Calculated properties

When RuO4 adsorbed on a full inhibitor layer of HCOOH (bound by HCOOH + OH* → CHO2* + H2O; 1.4 per nm²) on methylated amorphous SiO2 (a model of SiOCH), with 2.8 Si-CH3 and 1.4 OH per nm² (1.45 nm² cell) is calculated with transition-state theory on optB88-vdW//r2SCAN+rVV10 (remark: not checked against measurements; one patch of a glass that a learned potential made; the slab may have a lower form; with estimated vibrations), the Arrhenius activation energy of molecular desorption (250 °C) is 0.51 eV, the log10 of the rate constant of molecular desorption in s⁻¹ (150 °C) is 9.3, the log10 of the rate constant of molecular desorption in s⁻¹ (250 °C) is 10.5 and the log10 of the rate constant of molecular desorption in s⁻¹ (350 °C) is 11.3.